DFT results

Crystal	Symmetry	Functional	Result
TiNiSi	F$\bar{4}$3m	PET-OMat-S (machine-learned potential)	Hill shear modulus 90.33 GPa; modulus of elasticity (Hill average) 222.8 GPa; elastic stiffness c11 256.9 GPa; elastic stiffness c12 80.47 GPa; elastic stiffness c44 91.76 GPa; VRH Poisson's ratio 0.233
Li2BiSbF12	P-1	DFT-PBEsol	Hill shear modulus 17.34 GPa; modulus of elasticity (Hill average) 40.06 GPa; VRH Poisson's ratio 0.155; longitudinal wave speed c$_L$ in a polycrystal 3.074 km s⁻¹; polycrystalline shear wave velocity 1.963 km s⁻¹
wurtzite magnesium telluride	P6$_3$mc	PET-OMAD-S (machine-learned potential)	Hill shear modulus 11.44 GPa; modulus of elasticity (Hill average) 31.06 GPa; elastic stiffness c11 52.37 GPa; elastic stiffness c12 30.93 GPa; elastic stiffness c13 25.38 GPa; elastic stiffness c33 59.15 GPa
CdZn$_3$Sn$_2$O$_8$	Imm2	MACE-MPA-0 (machine-learned potential)	Hill shear modulus 46.87 GPa; modulus of elasticity (Hill average) 126.0 GPa
Zr3CN	R3c	PET-OMAD-S (machine-learned potential)	Hill shear modulus 98.86 GPa; modulus of elasticity (Hill average) 243.5 GPa; elastic stiffness c11 282.1 GPa; elastic stiffness c12 92.73 GPa; elastic stiffness c13 69.82 GPa; elastic stiffness c33 331.6 GPa
Sr$_2$MnFeO$_6$	Fm$\bar{3}$m	PET-OMat-S (machine-learned potential)	Hill shear modulus 79.72 GPa; modulus of elasticity (Hill average) 196.7 GPa; elastic stiffness c11 222.3 GPa; elastic stiffness c12 73.67 GPa; elastic stiffness c44 83.53 GPa; VRH Poisson's ratio 0.234
cubic ScLaO$_3$	-	revPBE	Hill shear modulus 92.29 GPa; modulus of elasticity (Hill average) 230.0 GPa; elastic stiffness c11 308.1 GPa; elastic stiffness c12 72.31 GPa; elastic stiffness c44 78.28 GPa
Sc$_3$Ga$_2$AlN$_6$	P3m1	PET-MAD-S 1.6 (machine-learned potential)	Hill shear modulus 64.64 GPa; modulus of elasticity (Hill average) 171.1 GPa; elastic stiffness c11 261.0 GPa; elastic stiffness c12 111.8 GPa; elastic stiffness c13 119.9 GPa; elastic stiffness c33 231.5 GPa